Within r²SCAN+U, lanthanum iron borate (LaFe3(BO3)4) (space group R32) is found to have a net moment of 0.00 μB/atom.

Within r²SCAN, a (100)-oriented surface of DyScTe (space group P4/nmm) is found to have a work function of 3.21 eV.

CaI2 (space group P-3m1) was studied in HSE06, where its computed least direct gap equals 5.21 eV.

Within RPBE, a (001)-oriented surface of La2Ni4CuGe3 (space group P4mm) is found to have an adsorption energy of CO by RPBE of -1.09 eV.

A (001)-oriented surface of HfZr2Bi3 (space group Cmcm) (sites: 1) was studied in RPA, on RPBE's structures, where its adsorption energy of H in the RPA equals -0.74 eV.

Ga3AlN4 (space group Pm) was studied in HSE06+D3, where its volume equals 10.9 Å³/atom.

Zr2TiN (space group Immm) was studied in r²SCAN, where its surface energy of the lowest termination of the easiest face equals 1.87 J/m² and its work function of the lowest termination of the easiest face equals 3.21 eV.

The point defect Ni_i in wolframite indium tantalate (space group P2/c) was studied in the study of a defect (r²SCAN, against HSE06's band edges), where its defect's formation energy in mid-gap, under the growth that favours it equals 0.52 eV and its mid-gap cost of interstitial Ni from its element equals 0.52 eV.

The point defect O_i in Ga2SiTe (space group I-42d) was studied in r²SCAN, where its binding energy of one added O atom equals 2.55 eV, its volume that one added O atom takes up equals 15.0 Å³ and its change of the cell's net moment with one O atom added equals 0.00 μB.

NaZnAs (space group P4/nmm) was studied in r²SCAN+rVV10, where its density equals 4.55 g/cm³, its energy above competing phases equals -105 meV/atom and its cohesive energy equals 2.49 eV/atom.

Within r²SCAN+rVV10, Al2GeTe (space group I-42d) is found to have a density of 3.98 g/cm³, an energy above competing phases of -1 meV/atom and a cohesive energy of 3.76 eV/atom.

The (112) surface of GaAlO3 (space group Pna21) was studied in r²SCAN, where its surface energy equals 1.58 J/m2.

Within r²SCAN, the point defect O_i in Zr3Al3C5 (space group P63/mmc) is found to have a binding energy of one added O atom of 0.66 eV, a volume that one added O atom takes up of 8.7 Å³ and a change of the cell's net moment with one O atom added of 0.00 μB.

Within r²SCAN, the neutral point defect V_N in Ba3FeN3 (space group P63/m) is found to have a change of the net moment by a vacancy of 0.99 μB.

In experiments on V2O3 (R-3c), the ordered moment is 1.2 μB (for V). Within r²SCAN+rVV10, corundum-type V2O3 (space group R-3c) (remark: the magnetic order is undecided) is found to have a largest atomic moment of 1.35 μB, a magnetisation of 0.00 T and a size of the spin polarisation at Fermi level of 0.00 %.

Y2Rh2Si (space group C2/c) was studied in r²SCAN, where its energy of formation equals -0.99 eV/atom.

The point defect Fe_Mg in Mg2InSbN4 (space group Pmn21) was studied in the study of a defect in HSE06 (with r²SCAN's lattice and size correction), where its defect's donor level by HSE06, below the conduction-band bottom equals 0.32 eV and its defect's deepest level by HSE06, from the nearer band edge equals 0.32 eV.

A (001)-oriented surface of CaZr2Ir2 (space group I4/mmm) (slab: large) was studied in the study of adsorption in BEEF-vdW (on RPBE's structures), where its spread of the adsorption energy of H over BEEF-vdW's ensemble equals 0.08 eV.

BaCaFeN2 (space group C2/m) was studied in HSE06, where its computed least direct gap equals 1.73 eV and its computed band gap with spin-orbit coupling equals 1.70 eV.

Within HSE06, Zr5Ti7O24 (space group Pc) is found to have a computed least direct gap of 4.89 eV, a computed band gap with spin-orbit coupling of 4.89 eV, a density of 5.09 g/cm³ and an energy above competing phases of 28 meV/atom.

Within r²SCAN+rVV10, LaHCl2 (space group P63/mmc) is found to have a bulk modulus of 27 GPa.

Within the study of doping limits (r²SCAN, against HSE06's band edges), AlN (space group F-43m) is found to have a n-type doping limit below the conduction-band bottom of -1.64 eV, a p-type doping limit above the valence-band top of 0.34 eV and a higher doping limit of 0.34 eV.

Al10Sn2O19 (space group Cmc21) was studied in HSE06, where its computed least direct gap equals 3.50 eV, its computed band gap with spin-orbit coupling equals 3.44 eV, its density equals 3.72 g/cm³ and its energy above competing phases equals 100 meV/atom.

Within the study of doping limits (r²SCAN+rVV10, against HSE06's band edges), Sn2As2Te5 (space group P-3m1) is found to have a n-type doping limit below the conduction-band bottom of 0.59 eV and a p-type doping limit above the valence-band top of -0.30 eV.